First-principles data

At the Boltzmann equation in r2SCAN+U level, triclinic ordered K1.5Na1.5Ni2O4 (P1) (temperature: 300) shows a mean width of the phonons, as a share of their frequency, at 300 K by the Boltzmann equation in r2SCAN+U of 5.00 % and a share of the lattice thermal conductivity that is tunnelling between modes at 300 K by the Boltzmann equation in r2SCAN+U of 33.78 %.